Cd₃BeSe₄ in #121, temperature: 300 by DFT-HSE06 -> lattice thermal conductivity in its best direction at 300 K by the Boltzmann equation in HSE06 5.85 W/(m K), mean lattice thermal conductivity with one isotope of each element at 300 K by the Boltzmann equation in HSE06 5.82 W/(m K), share of the heat-carrying phonons' scattering that is by four-phonon collisions at 300 K by the Boltzmann equation in HSE06 16.9 %, free path beyond which half of the heat is carried at 300 K by the Boltzmann equation in HSE06 112.4 nm, lattice thermal conductivity along a at 300 K by the Boltzmann equation in HSE06 5.85 W/(m K), lattice thermal conductivity along b at 300 K by the Boltzmann equation in HSE06 5.85 W/(m K)
Cd(H₂PO₂)₂ in #15 by r2SCAN+D4 -> net magnetic moment 0.00 μB/atom
Rh₅Pt₂ in #12 by DFT-r2SCAN -> volume 14.2 Å³/atom
ilmenite NiTiO₃ in #148, temperature: 300, grain: 1 by r2SCAN+U (remark: without scattering by spins) -> lattice thermal conductivity in its best direction at 300 K by the Boltzmann equation in r2SCAN+U 12.58 W/(m K), mean lattice thermal conductivity with one isotope of each element at 300 K by the Boltzmann equation in r2SCAN+U 12.31 W/(m K), lattice thermal conductivity along a at 300 K by the Boltzmann equation in r2SCAN+U 11.99 W/(m K), lattice thermal conductivity along b at 300 K by the Boltzmann equation in r2SCAN+U 11.99 W/(m K), lattice thermal conductivity along c at 300 K by the Boltzmann equation in r2SCAN+U 12.58 W/(m K)
La3V2N6 in I4/mmm by DFT-r2SCAN -> share of the positive part of the expansion at 300 K that modes with a negative Grüneisen parameter cancel, by r2SCAN 0.00 %, mean linear thermal expansion at 300 K in the full quasi-harmonic approximation by r2SCAN 9.5 10⁻⁶/K
LaSiO₃F in #190 by DFT-HSE06 -> calculated band gap 7.34 eV
Ti₃WN₄ in #221 by DFT-r2SCAN -> net magnetic moment 0.00 μB/atom
ScV₂O₆ in #8 by HSE06, on the structure from r2SCAN+U, of the electrons alone, at long wavelengths -> refractive index in HSE06 2.025, birefringence in HSE06 0.112
NaPdF₃ in #2 by DFT-HSE06 -> largest atomic moment 1.45 μB, magnetisation 0.00 T, lead of parallel spins over the best other order -5 meV per magnetic atom
Cu₂Ta₄O₁₁ in #15 by r2SCAN's bands fitted to HSE06's (with spin-orbit coupling) -> band gap of the bands used, in HSE06 with spin-orbit coupling 2.47 eV
Ta₃GeC₂ in #194 by G0W0@r2SCAN -> lifetime of electrons at 2 eV by G0W0 9.2 fs, inelastic mean free path of electrons at 2 eV by G0W0 4.0 nm, inelastic mean free path of electrons at 5 eV by G0W0 0.8 nm, lifetime of holes at 2 eV by G0W0 8.7 fs, inelastic mean free path of holes at 2 eV by G0W0 4.94 nm
Ag2S in Cmcm by an optimally tuned hybrid (PBE-based) -> tuned share of exact exchange at short range 20.6 %, spread of the Wannier function that it's tuned on 2.52 Å²